## CoSi (P213), one Cl atom captured by the Si monovacancy, Cl next to 7 Co and 3 Si
RPBE on rescaled r2SCAN geometries results
remark: not checked against measurements; the small cell strains the interstitial, raising its energy
ZPE-uncorrected E_bind(Cl_i–vacancy) with attraction taken as positive: 6.28 eV
energy released when the vacancy captures an interstitial Cl atom (positive if exothermic, with r²SCAN zero-point correction): 6.31 eV